Computed values

| Formula | Space group | Case | lab value | Functional | Remark | Result |
|---|---|---|---|---|---|---|
| Ti3NbIn2N2 | P3m1 | - | - | r2SCAN meta-GGA | - | formation energy from the elements -1.09 eV/atom |
| tin telluride Sn₂Te₃ | Pnma, #62 | (103) facet | - | r2SCAN meta-GGA | - | surface formation energy 0.12 J/m^2 |
| AsBePSi | Cc, #9 | - | - | G₀W₀@r²SCAN (with r²SCAN's spin-orbit coupling added) | - | calculated G0W0+SOC direct band gap 1.92 eV; calculated Eg,dir − Eg (G0W0+SOC) 0.00 eV |
| magnesium tin oxide MgSn₂O₅ | Cmcm, #63 | - | - | HSE06 hybrid DFT | - | calculated direct band gap 3.76 eV |
| Lu₅In₃ intermetallic | P6₃/mcm, #193 | (101̄1) facet | - | r2SCAN meta-GGA | - | vacuum work function 3.43 eV |
| strontium cadmium chloride SrCdCl₄ | I4₁/a, #88 | - | - | r2SCAN meta-GGA | - | calculated VBM–CBM gap 4.58 eV |
| AuCu3-type Pt₃Y | - | - | - | r2SCAN meta-GGA | - | G 76 GPa; E-modulus 201 GPa |
| Li2Ni3Zn4 | P-3m1 | - | - | r2SCAN meta-GGA | - | phonon-limited electrical resistivity at room temperature in the lowest-resistivity direction 9.21 μΩ cm; ρ_max/ρ_min over crystal directions 1.76; ρph(77 K) from Ziman's formula with r2SCAN 1.73 μΩ cm; temperature coefficient of the phonon-limited resistivity at room temperature in r2SCAN 0.368 % per K; τ_Drude (300 K, r2SCAN) 15.0 fs; ħω_p (r²SCAN) 5.51 eV |
| Y₅Hg₄Tl intermetallic | P4/mmm, #123 | - | - | Eliashberg theory (on r²SCAN's linear response, with PBEsol's spin-orbit correction) | - | r2SCAN electronic specific heat coefficient γ, including any spin-orbit correction 24.96 mJ/(mol K²); Tc (anisotropic Eliashberg, r2SCAN, any SOC correction included) 1.0 K; electron-phonon interaction constant λ 0.55; Tc (isotropic Migdal–Eliashberg) 0.9 K; intrinsic London penetration depth from r²SCAN, with any correction for spin-orbit coupling 64 nm; intrinsic coherence length ξ0 (r²SCAN, SOC-corrected where applicable) 481 nm |
| ScHf₂NbCo₈ intermetallic | R3m, #160 | (011̄5) facet | - | r2SCAN meta-GGA | - | surface formation energy 2.44 J/m^2 |
| rhombohedral AlF₃ | - | - | AlF3 (phase not stated): thermal conductivity = 0.31 W/(m K) (cross-plane, 0.194-0.544 um film on sapphire) | r2SCAN meta-GGA | - | lattice thermal conductivity along the a axis at room temperature from the Boltzmann transport equation with r2SCAN 18.22 W m-1 K-1; component of the lattice thermal conductivity tensor along b at room temperature (DFT-r2SCAN, BTE) 18.22 W m-1 K-1; κL along c at room temperature (r2SCAN-BTE) 25.60 W m-1 K-1; phonon mean free path at which the normalized cumulative κL reaches 0.5 (BTE with r2SCAN, T = 300 K) 12.7 nm; average LTC at room temperature excluding isotope scattering, from r2SCAN Boltzmann transport calculations 20.68 W m-1 K-1; four-phonon scattering rate of heat-carrying phonons normalized to their total rate at room temperature (Boltzmann equation, r2SCAN functional) 6.9 % |
| HgCdTe2 | P-4m2 | - | - | Boltzmann equation in r²SCAN+rVV10 | - | κph anisotropy ratio (max/min, 300 K, r2SCAN-BTE) 1.11; smallest principal value of the lattice thermal conductivity tensor at room temperature from the Boltzmann transport equation with r²SCAN 0.78 W m-1 K-1; mean relative phonon linewidth at room temperature (dispersion-corrected r2SCAN) 6.0 %; mean κ_lat at room temperature obtained by solving the phonon Boltzmann equation with r2SCAN force constants 0.84 W m-1 K-1 |
| magnesium zirconium nitride MgZr₅N₆ | P3̄m1, #164 | - | - | r²SCAN+rVV10 | - | lowest principal plasma energy 2.82 eV; middle principal plasma frequency normalised by the highest 1; total solar absorptance of a smooth, flat surface 23 %; visible light transmission (VLT) at 10 nm film thickness 83 %; plasmonic FOM (−Re ε/Im ε) at 633 nm 11.46; reflectance at 633 nm 94 % |
| protactinium ruthenium phosphide Pa₃Ru₇P₄ | C2/m, #12 | - | - | r2SCAN meta-GGA | - | middle principal plasma frequency normalised by the highest 0.74; total solar absorptance of a smooth, flat surface 44 %; visible light transmission (VLT) at 200 nm film thickness 0.00 %; plasmonic FOM (−Re ε/Im ε) at 555 nm 0.00; reflectance at 555 nm 54 %; polarization-dependent reflectance difference (555 nm) 4 points |
| cadmium ferrite (CdFe₂O₄) | - | - | - | Boltzmann equation in r²SCAN+U | without scattering by spins | ratio of maximum to minimum directional lattice thermal conductivity at room temperature from the Boltzmann transport equation with r2SCAN+U 1.00; lattice thermal conductivity along the least conductive direction at room temperature (BTE, r2SCAN+U) 10.10 W m-1 K-1; Tr(κph)/3 at room temperature from the phonon Boltzmann equation at the r2SCAN+U level 10.10 W m-1 K-1 |
| BaMo₂O₁₂P₃ | R3̄c, #167 | - | - | r²SCAN+U | the magnetic order is undecided | magnetization M 0.28 Bohr magnetons per atom |